First-principles data

At the PBEsol ΔSCF on r2SCAN geometries level, the gallium vacancy next to a hafnium substitutional on indium in InGaZnO4 (IGZO) [P2/m] (Ga and Zn ordered in rows, charge -2, on the In site with 6 O at 2.15 to 2.21 Å, atom: O with 1 Hf at 1.97 Å and 2 In at 2.12 to 2.15 Å, 2.0 Å from the defect) (remark: such values missed their lab check) shows an oxygen 1s core-electron binding energy minus its value at the same site in the defect-free lattice of -1.20 eV and an O 1s binding energy minus its site-averaged value in the defect-free lattice of -1.33 eV.